Calculated properties

Compound; Space group; System; Functional; Result
Ba2 O5 Y2; C2/m, monoclinic; substitutional chromium on the yttrium site; the study of a defect (r2SCAN, against HSE06's band edges); defect's formation energy in mid-gap, under the growth that favours it 1.52 eV
Ag1 In1 Mg2 Se4; Cm, monoclinic; hydrogen at an interstitial site; the study of a defect (r2SCAN+rVV10, against HSE06's band edges); defect's formation energy in mid-gap, under the growth that favours it 1.26 eV
S3 Sr2 Zn1; Pnma, orthorhombic; substitutional sodium on the zinc site; the study of a defect (r2SCAN, against HSE06's band edges, with one trapped carrier's self-interaction removed); defect's formation energy in mid-gap, under the growth that favours it 0.18 eV
Al1 O6 Y3; Cmc21, orthorhombic; fluorine at an interstitial site; the study of a defect (r2SCAN, against HSE06's band edges); "defect's formation energy in mid-gap, under the growth that favours it 0.51 eV; interstitial's formation energy in mid-gap, from its element -2.99 eV"
La4 O12 Ti3; R-3, rhombohedral; silver at an interstitial site; the study of a defect (r2SCAN, against HSE06's band edges); "defect's formation energy in mid-gap, under the growth that favours it 3.04 eV; mid-gap cost of interstitial Ag from its element 3.04 eV"
Al2 Ge1 Te1; I-42d, tetragonal; substitutional cobalt on the aluminum site; the study of a defect (r2SCAN, against HSE06's band edges); defect's formation energy in mid-gap, under the growth that favours it 2.98 eV
S2 Sn1; Fd-3m, cubic; magnesium at an interstitial site; the study of a defect (r2SCAN, against HSE06's band edges); "defect's formation energy in mid-gap, under the growth that favours it -0.60 eV; interstitial's formation energy in mid-gap, from its element -3.48 eV"
Ga7AlP8; F-43m; Ni on Al's site; the study of a defect (r2SCAN, against HSE06's band edges); "defect's formation energy in mid-gap, under the growth that favours it 1.29 eV; defect's formation energy in mid-gap on its cheapest site, under the growth that favours it 1.29 eV"
O9 Sr3 W2; C2/c, monoclinic; magnesium at an interstitial site; the study of a defect (r2SCAN, against HSE06's band edges, with one trapped carrier's self-interaction removed); "defect's formation energy in mid-gap, under the growth that favours it 0.09 eV; interstitial's formation energy in mid-gap, from its element -2.69 eV"
O4 Se1 Te1; Ima2, orthorhombic; substitutional aluminum on the tellurium site; the study of a defect (r2SCAN, against HSE06's band edges); "defect's formation energy in mid-gap, under the growth that favours it 0.62 eV; defect's formation energy in mid-gap on its cheapest site, under the growth that favours it 0.62 eV"
pyrite-type GeN2; Pa-3; Rh on Ge's site; the study of a defect (r2SCAN, against HSE06's band edges); defect's formation energy in mid-gap, under the growth that favours it -0.13 eV
Sb3 Sc1 Te6; R-3m, rhombohedral; substitutional silicon on the tellurium site; the study of a defect (r2SCAN+rVV10, against HSE06's band edges); defect's formation energy in mid-gap, under the growth that favours it 1.73 eV
Sb2 Te3; R-3m, rhombohedral; substitutional cadmium on the antimony site; the study of a defect (r2SCAN+rVV10, against HSE06's band edges); defect's formation energy in mid-gap, under the growth that favours it -0.15 eV
As4 In2 Mg1 Sn1; I-42m, tetragonal; iodine at an interstitial site; the study of a defect (r2SCAN+rVV10, against HSE06's band edges); "defect's formation energy in mid-gap, under the growth that favours it 3.18 eV; interstitial's formation energy in mid-gap, from its element 2.04 eV"
chalcopyrite MgGeP2; -; substitutional gallium on the germanium site; the study of a defect (r2SCAN, against HSE06's band edges); defect's formation energy in mid-gap, under the growth that favours it 0.51 eV
Ag1 Cu1 In2 Se2 Te2; C2, monoclinic; oxygen at an interstitial site; the study of a defect (r2SCAN+rVV10, against HSE06's band edges); "defect's formation energy in mid-gap, under the growth that favours it 1.82 eV; interstitial's formation energy in mid-gap, from its element -0.58 eV"
As1 Mg1 P1 Sn1; I212121, orthorhombic; substitutional lithium on the magnesium site; the study of a defect (r2SCAN+rVV10, against HSE06's band edges); defect's formation energy in mid-gap, under the growth that favours it 0.80 eV
In2 P4 Sn1 Zn1; I-42m, tetragonal; substitutional bismuth on the tin site; the study of a defect (r2SCAN, against HSE06's band edges); defect's formation energy in mid-gap, under the growth that favours it 1.46 eV
MgTa2N3; P63/mcm; interstitial C; the study of a defect (r2SCAN, against HSE06's band edges); "defect's formation energy in mid-gap, under the growth that favours it 5.99 eV; interstitial's formation energy in mid-gap, from its element 5.99 eV"
Ge1 Mg2 N4 Si1; Pmn21, orthorhombic; substitutional platinum on the silicon site; the study of a defect (r2SCAN, against HSE06's band edges); defect's formation energy in mid-gap, under the growth that favours it 6.85 eV
Cl9 N1 W2; P21/c, monoclinic; iron at an interstitial site; the study of a defect (r2SCAN+rVV10, against HSE06's band edges); "defect's formation energy in mid-gap, under the growth that favours it -0.12 eV; interstitial's formation energy in mid-gap, from its element -1.90 eV"
Ge4SeS3; P-1; Al on Ge's site; the study of a defect (r2SCAN+rVV10, against HSE06's band edges); defect's formation energy in mid-gap, under the growth that favours it 1.72 eV
As1 In1 Se3; Cmc21, orthorhombic; bromine at an interstitial site; the study of a defect (r2SCAN+rVV10, against HSE06's band edges); "defect's formation energy in mid-gap, under the growth that favours it 2.30 eV; interstitial's formation energy in mid-gap, from its element 1.22 eV"
In2 S3; I41/amd, tetragonal; substitutional calcium on the indium site; the study of a defect (r2SCAN, against HSE06's band edges); "defect's formation energy in mid-gap, under the growth that favours it 1.09 eV; defect's formation energy in mid-gap on its cheapest site, under the growth that favours it 1.09 eV"